Simulation summary

tetragonal ScAu₄Zn₃ (P4/mmm), neutral missing Au atom, pure-element reservoirs, 32-atom supercell by WC (remark: doubtful: it includes the strain energy of another functional's geometry) => formation enthalpy 1.6 eV